According to HSE06 hybrid DFT, AuU(PO$_4$)$_2$ (space group C2/m) has a computed minimum direct band gap of 2.53 eV.
According to HSE06 hybrid DFT, Ca3NpN4 (space group I4/mmm) has a computed minimum direct band gap of 2.72 eV.
According to HSE06 hybrid DFT, NaSn$_2$SbCl$_8$ (space group P2/m) has a computed minimum direct band gap of 3.08 eV, a computed electronic band gap E$_g$ with SOC included of 2.46 eV and a computed direct band gap with SOC of 2.94 eV.
According to HSE06 hybrid DFT, RbNaZnTe$_2$ (space group C2/c) has a computed minimum direct band gap of 2.72 eV, a computed electronic band gap E$_g$ with SOC included of 2.49 eV and a computed direct band gap with SOC of 2.49 eV.
At the HSE06 hybrid DFT level, InAlS$_2$ (space group C2/m) shows a computed minimum direct band gap of 2.16 eV and a computed electronic band gap E$_g$ with SOC included of 2.04 eV.
According to HSE06 hybrid DFT, GaHfF$_5$ (space group C2/c) has a computed minimum direct band gap of 5.25 eV, a computed electronic band gap E$_g$ with SOC included of 5.20 eV and a computed direct band gap with SOC of 5.23 eV.
According to HSE06 hybrid DFT, BaBi$_6$O$_4$(AsO$_4$)$_4$ (space group P$\bar{1}$) has a computed minimum direct band gap of 4.71 eV, a computed electronic band gap E$_g$ with SOC included of 4.16 eV and a computed direct band gap with SOC of 4.19 eV.
At the HSE06 hybrid DFT level, Li2NpBr6 (space group P-31m) shows a computed minimum direct band gap of 3.00 eV.
At the HSE06 hybrid DFT level, Rb$_3$La$_3$NpO$_8$ (space group R$\bar{3}$m) shows a computed minimum direct band gap of 3.13 eV.
At the HSE06 hybrid DFT level, RbSbO(OH)$_4$ (space group P$\bar{1}$) shows a computed minimum direct band gap of 5.43 eV, a computed electronic band gap E$_g$ with SOC included of 5.41 eV and a computed direct band gap with SOC of 5.43 eV.
According to HSE06 hybrid DFT, C$_3$H$_7$FeN$_2$O$_2$S (space group P$\bar{1}$) has a computed minimum direct band gap of 3.48 eV.
According to HSE06 hybrid DFT, CsSr$_2$TaO$_5$ (space group Immm) has a computed minimum direct band gap of 5.03 eV, a computed electronic band gap E$_g$ with SOC included of 4.88 eV and a computed direct band gap with SOC of 4.96 eV.
At the r2SCAN meta-GGA level, triclinic C2HgO6Sc (space group P-1, triclinic) shows a computed minimum direct band gap of 2.93 eV and a computed electronic band gap E$_g$ with SOC included of 2.88 eV.
According to HSE06 hybrid DFT, Nd$_3$Cu$_3$Sb$_4$ (space group I$\bar{4}$3d) (remark: 4f levels left out) has a computed minimum direct band gap of 0.55 eV, a computed electronic band gap E$_g$ with SOC included of 0.37 eV and a computed direct band gap with SOC of 0.48 eV.
According to HSE06 hybrid DFT, AgMgF$_3$ (space group R$\bar{3}$c) has a computed minimum direct band gap of 4.70 eV, a computed electronic band gap E$_g$ with SOC included of 4.14 eV and a computed direct band gap with SOC of 4.50 eV.
At the HSE06 hybrid DFT level, Pb$_2$(IO$_3$)(PO$_4$) (space group P2$_1$/c) shows a computed minimum direct band gap of 4.59 eV, a computed electronic band gap E$_g$ with SOC included of 4.38 eV and a computed direct band gap with SOC of 4.39 eV.
At the HSE06 hybrid DFT level, C$_3$H$_4$N$_6$O$_4$ (space group Pna2$_1$) shows a computed minimum direct band gap of 2.55 eV and a computed electronic band gap E$_g$ with SOC included of 2.37 eV.
According to r2SCAN+rVV10, CH$_6$N$_6$O (space group P2$_1$/c) has a computed minimum direct band gap of 4.38 eV.
At the HSE06 hybrid DFT level, CsBiGeCl$_6$ (space group P312) shows a computed minimum direct band gap of 4.07 eV, a computed electronic band gap E$_g$ with SOC included of 3.21 eV and a computed direct band gap with SOC of 3.23 eV.
According to r2SCAN+rVV10, CsPuSnSe3 (space group P21/m) has a computed minimum direct band gap of 0.54 eV and a computed electronic band gap E$_g$ with SOC included of 0.44 eV.
According to HSE06 hybrid DFT, CsNa(NH$_2$)$_2$ (space group P3$_2$21) has a computed minimum direct band gap of 3.43 eV and a computed electronic band gap E$_g$ with SOC included of 3.32 eV.
According to HSE06 hybrid DFT, CaGeSe$_2$ (space group P2$_1$/m) has a computed minimum direct band gap of 1.27 eV and a computed electronic band gap E$_g$ with SOC included of 1.25 eV.
At the r2SCAN meta-GGA level, AuGaS$_2$ (space group Fdd2) shows a computed minimum direct band gap of 2.37 eV and a computed electronic band gap E$_g$ with SOC included of 1.91 eV.
According to HSE06 hybrid DFT, Ca$_2$BrCl$_3$ (space group R$\bar{3}$m) has a computed minimum direct band gap of 6.21 eV and a computed electronic band gap E$_g$ with SOC included of 6.16 eV.